Simulation summary

Within r2SCAN, AmZrF6 (space group Cmme, orthorhombic) is found to have an electron mass (along a) of 7.8 m_e, an electron mass (along b) of 15 m_e and an electron mass (along c) of 27 m_e.
RbPdI2Br6 (space group P1, triclinic) was studied in r2SCAN+rVV10, where its electron mass (at 20° from the normal to the ab plane) equals 0.65 m_e, its electron mass (at 18° from b) equals 2.8 m_e and its electron mass (at 18° from the normal to the bc plane) equals 15 m_e.
NaScNb(PO4)3 (space group R3c, rhombohedral) was studied in r2SCAN, where its electron mass (in the ab plane) equals 9.2 m_e and its electron mass (along c) equals 7.6 m_e.
Within r2SCAN+rVV10, In(TeO3)Br (space group P2_1/c, monoclinic) is found to have an electron mass (at 12° from the normal to the bc plane) of 0.69 m_e, an electron mass (at 12° from c) of 1.0 m_e and an electron mass (along b) of 1.4 m_e.
LaS2 (space group Pnma, orthorhombic) was studied in r2SCAN, where its electron mass (along a) equals 0.37 m_e, its electron mass (along c) equals 0.41 m_e and its electron mass (along b) equals 0.63 m_e.
Within r2SCAN+U+rVV10, CsMn2GeCl8 (space group P-3, trigonal) is found to have an electron mass (in the ab plane) of 1.2 m_e and an electron mass (along c) of 0.55 m_e.
Within r2SCAN+rVV10, C8H7ClFNO (space group Cc, monoclinic) is found to have an electron mass (at 7° from c) of 2.5 m_e, an electron mass (along b) of 5.5 m_e and an electron mass (at 7° from the normal to the bc plane) of 17 m_e.
Within r2SCAN+rVV10, K2LiAgSe2 (space group Ibam) is found to have an electron mass (along c) of 0.25 m_e, an electron mass (along b) of 0.26 m_e and an electron mass (along a) of 0.26 m_e.